DFT results

Compound, Symmetry, Theory, Remark, Energy of mixing from Ba3W2O9 and Sr3W2O9 in the R-3m structure [meV/atom]
BaSr2W2O9, "R3m, No. 160", M06-SX, doubtful: it includes the strain energy of another functional's geometry, 3.562